DFT results

GaAlSb2 (P-4m2) was studied in an optimally tuned hybrid (PBE-based, with a spin-orbit correction), where its calculated excess of the least direct gap over the band gap, by the optimally tuned hybrid equals 0.16 eV.

Ra₂WO₅ (P1, triclinic) was studied in an optimally tuned hybrid (PBE-based, with a spin-orbit correction), where its calculated excess of the least direct gap over the band gap, by the optimally tuned hybrid equals 0.05 eV.

chalcopyrite AgInSe2 (I-42d) was studied in an optimally tuned hybrid (PBE-based, with a spin-orbit correction), where its calculated excess of the least direct gap over the band gap, by the optimally tuned hybrid equals 0.00 eV.

Within an optimally tuned hybrid (PBE-based, with a spin-orbit correction), CsCuO (Cmcm, orthorhombic) is found to have a calculated excess of the least direct gap over the band gap, by the optimally tuned hybrid of 0.02 eV.

alpha-SrGe(PO₄)₂ was studied in an optimally tuned hybrid (PBE-based, with a spin-orbit correction), where its calculated excess of the least direct gap over the band gap, by the optimally tuned hybrid equals 0.24 eV.

As₂TeSe₂ (P2₁/c, monoclinic) was studied in an optimally tuned hybrid (PBE-based, with a spin-orbit correction), where its calculated excess of the least direct gap over the band gap, by the optimally tuned hybrid equals 0.17 eV.

Sr₂PO₃N (Pnma, orthorhombic) was studied in an optimally tuned hybrid (PBE-based, with a spin-orbit correction), where its calculated excess of the least direct gap over the band gap, by the optimally tuned hybrid equals 0.02 eV.

Within an optimally tuned hybrid (PBE-based, with a spin-orbit correction), Pb₂GeS₄ (P2₁/c, monoclinic) is found to have a calculated excess of the least direct gap over the band gap, by the optimally tuned hybrid of 0.16 eV.

scheelite-type SrMoO4 (I41/a) was studied in an optimally tuned hybrid (PBE-based, with a spin-orbit correction), where its calculated excess of the least direct gap over the band gap, by the optimally tuned hybrid equals 0.00 eV.

SiC6P2H18Cl4 (P21/c) was studied in an optimally tuned hybrid (PBE-based), where its calculated excess of the least direct gap over the band gap, by the optimally tuned hybrid equals 0.00 eV, its tuned share of exact exchange at short range equals 42.6 % and its spread of the Wannier function that it's tuned on equals 1.38 Å².

Within an optimally tuned hybrid (PBE-based), β-NaFeO2-type magnesium silicon nitride is found to have a calculated excess of the least direct gap over the band gap, by the optimally tuned hybrid of 0.46 eV, a tuned share of exact exchange at short range of 28.6 % and a spread of the Wannier function that it's tuned on of 1.31 Å².

hexafluoroethane (C2/m, monoclinic) was studied in an optimally tuned hybrid (PBE-based), where its calculated excess of the least direct gap over the band gap, by the optimally tuned hybrid equals 0.77 eV, its tuned share of exact exchange at short range equals 47.2 % and its spread of the Wannier function that it's tuned on equals 1.03 Å².